crystal	case	functional	remark	result
SiCl2N(CH3)2 adsorbed on Si-terminated CoSi2(111)	-	rev-vdW-DF2	this method missed its lab check	formation energy, gas references CH₄, NH₃, SiH₄, HCl and H₂ -1.89 eV
Re3 cluster adsorbed on graphene	unreacted on the surface	GGA-PBEsol	the same calculation in r2SCAN+rVV10 missed its lab check; the flat form isn't level	energy of the heaped or upright form less the flat-lying form -0.90 eV
reaction cyclo[CCCHCHCHCH]* → CCHCHCHCHC* on Ru/Si-terminated CsCl-type RuSi(110)	-	harmonic transition-state theory on r2SCAN+rVV10//rev-vdW-DF2	the same calculation in rev-vdW-DF2 missed its lab check on barriers	log10 kf(200 °C) in s⁻¹ 1.5; log10 kf(300 °C) in s⁻¹ 3.5; log10 kf(400 °C) in s⁻¹ 4.9; log10 kb(300 °C) in s⁻¹, backward reaction 8.2
amorphous 3:1:1 indium-gallium-zinc oxide	O atom (bonded to 1 In and 2 Ga; 3.65 Å from the defect) at interstitial H (charge -1; as a hydroxyl; nearest metals Zn at 2.3 Å, Zn at 2.5 Å, In at 2.5 Å, In at 2.8 Å and Ga at 3.0 Å)	r2SCAN meta-GGA	not checked against measurements; a learned potential made the glass; metals trap two of the electrons, and in HSE06 such forms are almost never as stable as charge +1; includes a lasting rearrangement of the glass; without the cell's charged background, about 0.2 eV higher per unit of positive charge; with the core hole its sign may differ	initial-state contribution to the O 1s binding energy shift from the average over O atoms in the defect-free film -0.07 eV; initial-state O 1s core-level binding energy shift relative to the same atom in the defect-free structure 0.19 eV
bare β-Ga2O3(010)	surface Ga atom (bonded to 3 O, and to O of the adsorbate; 0.1 Å below the adsorbate-free surface's top heavy atom) beside reacted hexafluoroacetylacetone (enol) (split into C5HF6O2 (on Ga and O) and H (on O)), coverage 0.73 per nm²	HSE06 ΔSCF on r2SCAN+rVV10 geometries	its lab check passed, but had no case like this; the surface is metastable, as it has a lower form; its calibration, in a metal, may not carry over; other products may be lower	BE(Ga 2p3/2) relative to E_vac of the surface prior to adsorption (single-line experimental calibration) 1123.53 eV
Ru adatom on free-standing 1L 1H-WSe₂ with one top-face Se atom exchanged for O	adsorbed state reached from the upper face, periodic substrate layer of 81 atoms	HSE06+rVV10 on r2SCAN+rVV10 geometries	-	HOMO energy referenced to vacuum at the atom-bearing face -5.01 eV; lowest unoccupied molecular orbital (LUMO) energy with respect to the vacuum on the atom's side of the sheet -3.47 eV
single adatom of Cu on Co(0001) with one quarter of its top-layer sites taken by Ir	-	RPBE	the same calculation in r2SCAN+rVV10 missed its lab check on metal adatoms; the added element's arrangement is assumed	ΔE_ads from the free atom (negative = exothermic) -2.517 eV
step in which adsorbed AlH(CH₃)₂Cl and adsorbed Rh(CO)₂ react to give adsorbed Rh(CH₃)(CO)₂ and adsorbed AlH(CH₃)Cl on Al/Rh-terminated RhAl(110)	-	r2SCAN+rVV10//rev-vdW-DF2	the same calculation in rev-vdW-DF2 missed its lab check; a bond is so stretched that an adsorbate may be little more than its pieces; the barrier may be far too high, as the path may not begin at the reactant's lowest pose	Ea relative to separately adsorbed reactants 1.30 eV